Calculations on an O atom (neighbours Zn at 1.95 Å (which has 5 O), Zn at 1.99 Å (4 O), Zn at 2.15 Å (4 O), In at 2.15 Å (6 O); 3.72 Å from the defect) at an O vacancy holding one H (charge -1; as H on metal; the missing O was bonded to 1 In, 1 Ga and 2 Zn; nearest metals Ga at 1.9 Å, Zn at 2.0 Å, In at 2.2 Å, Zn at 2.7 Å and Ga at 3.5 Å) in low-density amorphous InGaZnO4 (5.53 g/cm³) with r2SCAN ΔSCF (remark: not checked against measurements; a learned potential made the glass; it may ionize in a larger cell; metals trap two of the electrons, and in HSE06 such forms are almost never as stable as charge +1; without the cell's charged background, about 0.2 eV higher per unit of positive charge) yield an O 1s core-level shift (CLS) from the mean O binding energy in the pristine film of -0.61 eV.
With PBEsol ΔSCF on r2SCAN geometries, we obtain for S_O–O_i in α-quartz silica (charge -2, atom: O with 2 Si at 1.59 to 1.74 Å, part of the defect) (remark: such values missed their lab check) an O 1s XPS chemical shift relative to the defect-free host of -3.21 eV.